DFT results

Sn2Bi2Te2S3 (Cm) was studied in N12, where its ΔEf equals -0.2 eV per atom.
Within SCAN, Al5 Cu1 Ni2 (Pm, No. 6) (remark: doubtful: it includes the strain energy of another functional's geometry) is found to have a ΔEf of -0.4 eV per atom.
Within DFT (PBEsol), Al4 Cu3 Rh1 (Cmmm, No. 65) is found to have a ΔEf of -0.5 eV per atom.
Within TM, Ga3 Ru4 Zr1 (P4/mmm, No. 123) is found to have a ΔEf of -0.5 eV per atom.
Within r2SCAN meta-GGA, Hg1 Mn5 S2 Te4 (P3m1, No. 156) (remark: not the ground state) is found to have a ΔEf of -0.6 eV per atom.
Within DFT-LDA, Pd2 Pt1 Zr1 (P4/mmm, No. 123) is found to have a ΔEf of -1.0 eV per atom.
Hg3 Se1 Te3 Zn1 (R3m, No. 160) was studied in rev-vdW-DF2 (remark: doubtful: it includes the strain energy of another functional's geometry), where its ΔEf equals -0.1 eV per atom.
Within DFT (PBEsol), Hg1 Mg3 S2 Se4 Zn2 (P1, No. 1) is found to have a ΔEf of -0.9 eV per atom.
HfZrTi2N2 (Pm) was studied in r2SCAN+SOC, where its ΔEf equals -1.4 eV per atom.
As1 Cl1 Se1 (P63mc, No. 186) was studied in rev-vdW-DF2, where its ΔEf equals -0.5 eV per atom.
Within PET-OMAD-S (machine-learned potential), CsLiGa2S4 (I-4) is found to have a ΔEf of -0.9 eV per atom.
Within PET-MAD-S 1.6 (machine-learned potential), Cu2 In2 Y1 Zr1 (P-6m2, No. 187) is found to have a ΔEf of -0.4 eV per atom.
Within rMS-RPBEl, K1 Na1 S1 Se1 (P3m1, No. 156) is found to have a ΔEf of -0.8 eV per atom.
Ge3 Mo2 Si1 (C2, No. 5) was studied in vdW-DF3-opt2 (remark: doubtful: it includes the strain energy of another functional's geometry), where its ΔEf equals -0.1 eV per atom.
Cs1 Li1 Se1 (P4/nmm, No. 129) was studied in DFT-LDA, where its ΔEf equals -1.4 eV per atom.
Br2 Cl4 Cs2 Sn1 (C2/m, No. 12) was studied in vdW-DF2, where its ΔEf equals -1.6 eV per atom.